Ba4Zn (space group I4/mmm) by r2SCAN meta-GGA => d ln μ/d ln V of the magnetic moment μ 0.23, bulk modulus 11.2 GPa
Al2Ni3Mn (space group P-3m1) by r2SCAN meta-GGA => d ln μ/d ln V of the magnetic moment μ 0.51, bulk modulus 167 GPa
CrPt4CuGa2 (space group P4/mmm) by r2SCAN meta-GGA => d ln μ/d ln V of the magnetic moment μ 0.46, bulk modulus 204 GPa
SnCr3N (space group P-4m2) by r2SCAN meta-GGA => d ln μ/d ln V of the magnetic moment μ 0.90, bulk modulus 115 GPa
EuZnSi (space group P63/mmc) by r2SCAN meta-GGA => d ln μ/d ln V of the magnetic moment μ 0.02, bulk modulus 57.2 GPa
Co2La2Si2C (space group C2/m) by r2SCAN meta-GGA => d ln μ/d ln V of the magnetic moment μ 5.24, bulk modulus 92.3 GPa
RhGdSi (space group Pnma) by r2SCAN meta-GGA => d ln μ/d ln V of the magnetic moment μ 0.00, bulk modulus 117 GPa
VTi6Sb2 (space group P-62m) by r2SCAN meta-GGA => d ln μ/d ln V of the magnetic moment μ 3.41, bulk modulus 113 GPa
Ca3MgP (space group P21/m) by r²SCAN+rVV10 => d ln μ/d ln V of the magnetic moment μ 0.30, bulk modulus 32.3 GPa
hcp Eu by r2SCAN meta-GGA => d ln μ/d ln V of the magnetic moment μ -0.02, bulk modulus 13.7 GPa [experiment: Eu (Im-3m): bulk modulus = 8.3 GPa]
Zr3TiMn8 (space group P3m1) by r2SCAN meta-GGA => d ln μ/d ln V of the magnetic moment μ 1.31, bulk modulus 83.6 GPa
IrFeMn6 (space group P4/mmm) by r2SCAN meta-GGA => d ln μ/d ln V of the magnetic moment μ 0.67, bulk modulus 123 GPa
Fe2WB (space group Cmcm) by r2SCAN meta-GGA => d ln μ/d ln V of the magnetic moment μ 1.85, bulk modulus 256 GPa
AlVHf2 (space group P4/mmm) by r2SCAN meta-GGA => d ln μ/d ln V of the magnetic moment μ 1.05, bulk modulus 121 GPa
Fe2IrZn (space group P4/mmm) by r2SCAN meta-GGA => d ln μ/d ln V of the magnetic moment μ 0.50, bulk modulus 194 GPa
GaCu3F8 (space group C2) by r2SCAN meta-GGA => d ln μ/d ln V of the magnetic moment μ 0.04, bulk modulus 56.4 GPa
CrO5S (space group Pnma) by r²SCAN+U => d ln μ/d ln V of the magnetic moment μ 0.26, bulk modulus 66.1 GPa
Y3Sc7 (space group C2/m) by r2SCAN meta-GGA => d ln μ/d ln V of the magnetic moment μ 0.62, bulk modulus 47.6 GPa
LaGe (space group Cmcm) by r2SCAN meta-GGA => d ln μ/d ln V of the magnetic moment μ -0.02, bulk modulus 66.1 GPa
Ir9NiW2 (space group P4/mmm) by r2SCAN meta-GGA => d ln μ/d ln V of the magnetic moment μ 3.68, bulk modulus 347 GPa
Al2Ni5Fe (space group Pbam) by r2SCAN meta-GGA => d ln μ/d ln V of the magnetic moment μ 0.56, bulk modulus 193 GPa
Rh3NiLa2Si4 (space group P-4m2) by r2SCAN meta-GGA => d ln μ/d ln V of the magnetic moment μ 4.36, bulk modulus 142 GPa
EuCd2Sb2 (space group P-3m1) by r²SCAN+rVV10 => d ln μ/d ln V of the magnetic moment μ 0.00, bulk modulus 45.6 GPa
AlRh4Mn3 (space group Pmmm) by r2SCAN meta-GGA => d ln μ/d ln V of the magnetic moment μ 0.37, bulk modulus 187 GPa
Al8Fe9Sc2 (space group R-3m) by r2SCAN meta-GGA => d ln μ/d ln V of the magnetic moment μ 1.33, bulk modulus 125 GPa
CuCo3La2Ge4 (space group P-4m2) by r2SCAN meta-GGA => d ln μ/d ln V of the magnetic moment μ 1.56, bulk modulus 103 GPa
NiGdGe (space group Pnma) by r2SCAN meta-GGA => d ln μ/d ln V of the magnetic moment μ 0.02, bulk modulus 104 GPa
GaCu2Ti2 (space group P4/mbm) by r2SCAN meta-GGA => d ln μ/d ln V of the magnetic moment μ 3.65, bulk modulus 137 GPa
Ba12CaAg6 (space group Im-3) by r2SCAN meta-GGA => d ln μ/d ln V of the magnetic moment μ -0.44, bulk modulus 12.9 GPa
NiVBaP2 (space group I-4m2) by r2SCAN meta-GGA => d ln μ/d ln V of the magnetic moment μ 1.55, bulk modulus 77.2 GPa
Fe10ScSi2 (space group Immm) by r2SCAN meta-GGA => d ln μ/d ln V of the magnetic moment μ 0.90, bulk modulus 144 GPa
AlCo4Fe (space group C2/m) by r2SCAN meta-GGA => d ln μ/d ln V of the magnetic moment μ 0.50, bulk modulus 181 GPa